Computed values

Calculations on rock salt Al0.75Sc0.25N with P on 4.17% of the anion sites (stress-free, one quasi-random Al36Sc12P2N46 cell) with r2SCAN+rVV10 yield an effective coordination number of aluminum of 5.6, an average bond distance of Al to its bonded neighbors of 2.060 Å, an effective coordination number of scandium of 5.9, an average bond distance of Sc to its bonded neighbors of 2.173 Å, an effective coordination number of nitrogen of 5.7 and an average bond distance of N to its bonded neighbors of 2.080 Å.

Calculations on (Zn, Ge) co-doped layered hexagonal AlN with 8.33% Zn and 8.33% Ge on the cation sites, layers held flat (zero external stress, random alloy modelled by one Al40Zn4Ge4N48 SQS) with r2SCAN+rVV10 yield an effective coordination number of aluminum of 4.5, an average bond distance of Al to its bonded neighbors of 1.942 Å, an effective coordination number of zinc of 4.5, an average bond distance of Zn to its bonded neighbors of 2.050 Å, an effective coordination number of germanium of 4.6 and an average bond distance of Ge to its bonded neighbors of 1.924 Å.

With r2SCAN+rVV10, we obtain for non-polar orthorhombic (Pbcn) HfO2 with Al on 3.12% of the cation sites, Y on 3.12% of the cation sites and compensating vacancies on 1.56% of the O sites (stress-free, one quasi-random Hf30AlYO63 cell) an effective coordination number of aluminum of 4.9, an average bond distance of Al to its bonded neighbors of 1.871 Å, an effective coordination number of hafnium of 5.8, an average bond distance of Hf to its bonded neighbors of 2.079 Å, an effective coordination number of yttrium of 5.9 and an average bond distance of Y to its bonded neighbors of 2.240 Å.

With r2SCAN+rVV10, we obtain for Al0.67Sc0.33N in the zinc blende structure with hafnium occupying 4.17% of the cation sites and carbon 4.17% of the anion sites (zero external stress, random alloy modelled by one Al30Sc16Hf2C2N46 SQS) an effective coordination number of aluminum of 4.0, an average bond distance of Al to its bonded neighbors of 1.920 Å, an effective coordination number of scandium of 4.0, an average bond distance of Sc to its bonded neighbors of 2.079 Å, an effective coordination number of hafnium of 4.0 and an average bond distance of Hf to its bonded neighbors of 2.049 Å.

Calculations on (Mg, Hf) co-doped layered hexagonal AlN with 16.7% Mg and 16.7% Hf on the cation sites, layers held flat (wz (0001) in-plane lattice, ε_∥ = 0%, 1 SQS, Al32Mg8Hf8N48) with r2SCAN+rVV10 yield an effective coordination number of aluminum of 3.5, an average bond distance of Al to its bonded neighbors of 1.850 Å, an effective coordination number of magnesium of 4.0, an average bond distance of Mg to its bonded neighbors of 1.997 Å, an effective coordination number of hafnium of 4.3 and an average bond distance of Hf to its bonded neighbors of 2.029 Å.

With r2SCAN+rVV10, we obtain for antipolar orthorhombic Pbca Hf0.5Zr0.5O2 with cation fractions of 6.25% aluminum and 6.25% tantalum (0% biaxial strain relative to the polar phase's (001) plane, lowest-energy orientation for this phase, one Hf14Zr14Al2Ta2O64 SQS cell) an effective coordination number of aluminum of 5.5, an average bond distance of Al to its bonded neighbors of 1.981 Å, an effective coordination number of hafnium of 6.8, an average bond distance of Hf to its bonded neighbors of 2.132 Å, an effective coordination number of zirconium of 6.8 and an average bond distance of Zr to its bonded neighbors of 2.144 Å.

Calculations on (Ca, Hf) co-doped layered hexagonal Al0.75Sc0.25N with 8.33% Ca and 8.33% Hf on the cation sites, layers held flat (zero external stress, random alloy modelled by one Al28Sc12Hf4Ca4N48 SQS) with r2SCAN+rVV10 yield an effective coordination number of aluminum of 4.4, an average bond distance of Al to its bonded neighbors of 1.981 Å, an effective coordination number of hafnium of 4.8, an average bond distance of Hf to its bonded neighbors of 2.095 Å, an effective coordination number of scandium of 4.8 and an average bond distance of Sc to its bonded neighbors of 2.124 Å.

With r2SCAN+rVV10, we obtain for polar orthorhombic (Pca21) Hf0.5Zr0.5O2 with Al on 6.25% of the cation sites, Ti on 3.12% of the cation sites and compensating vacancies on 1.56% of the O sites (stress-free, one quasi-random Zr15Hf14Al2TiO63 cell) an effective coordination number of aluminum of 5.0, an average bond distance of Al to its bonded neighbors of 1.906 Å, an effective coordination number of hafnium of 6.6, an average bond distance of Hf to its bonded neighbors of 2.125 Å, an effective coordination number of zirconium of 6.5 and an average bond distance of Zr to its bonded neighbors of 2.133 Å.

With r2SCAN+rVV10, we obtain for antipolar orthorhombic (Pbca) HfO2 with Al on 6.25% of the cation sites and V on 6.25% of the cation sites (stress-free, one quasi-random Hf28Al2V2O64 cell) an effective coordination number of aluminum of 5.5, an average bond distance of Al to its bonded neighbors of 1.964 Å, an effective coordination number of hafnium of 6.8, an average bond distance of Hf to its bonded neighbors of 2.127 Å, an effective coordination number of vanadium of 5.3 and an average bond distance of V to its bonded neighbors of 1.910 Å.

With r2SCAN+rVV10, we obtain for (Mg, Zr) co-doped layered hexagonal AlN with 16.7% Mg and 16.7% Zr on the cation sites, layers held flat (wz (0001) in-plane lattice, ε_∥ = +1%, 1 SQS, Al32Mg8Zr8N48) an effective coordination number of aluminum of 3.7, an average bond distance of Al to its bonded neighbors of 1.875 Å, an effective coordination number of magnesium of 4.2, an average bond distance of Mg to its bonded neighbors of 2.026 Å, an effective coordination number of zirconium of 4.4 and an average bond distance of Zr to its bonded neighbors of 2.057 Å.

Calculations on a monoclinic (P21/c) ZrO2 supercell with 6.25 Al atoms per 100 cation sites and 1.56 compensating vacancies per 100 O sites, with the dopants filling consecutive cation planes stacked along [001] of the polar phase (relaxed lattice, Zr30Al2O63 simulation cell) with r2SCAN+rVV10 yield an effective coordination number of aluminum of 4.3, an average bond distance of Al to its bonded neighbors of 1.879 Å, an effective coordination number of zirconium of 6.6, an average bond distance of Zr to its bonded neighbors of 2.134 Å, an effective coordination number of oxygen of 3.3 and an average bond distance of O to its bonded neighbors of 2.118 Å.

Calculations on non-polar orthorhombic (Pbcn) HfO2 with Al on 12.5% of the cation sites and compensating vacancies on 3.12% of the O sites (clamped to the polar phase's (001) plane at 0% biaxial strain, in its own lowest orientation, one quasi-random Hf28Al4O62 cell) with r2SCAN+rVV10 yield an effective coordination number of aluminum of 4.8, an average bond distance of Al to its bonded neighbors of 1.876 Å, an effective coordination number of hafnium of 5.7, an average bond distance of Hf to its bonded neighbors of 2.088 Å, an effective coordination number of oxygen of 2.8 and an average bond distance of O to its bonded neighbors of 2.056 Å.